## SrPt₃Ge₂ (No. 194)
DFT (r2SCAN) results
reflectance (450 nm): 41 %
reflectance (550 nm): 55 %
reflectance (633 nm): 54 %
reflectance (650 nm): 56 %

## C₃H₉N₃O₂ (No. 19)
r²SCAN+rVV10 results
electron density of states mass: 4.9 m_e
effective density of conduction states at 300 K: 2.7e+20 per cm³
distance to the next conduction band: 0.00 eV
hole mass: 5.9 m_e
hole density of states mass: 7.6 m_e
effective density of valence states at 300 K: 5.3e+20 per cm³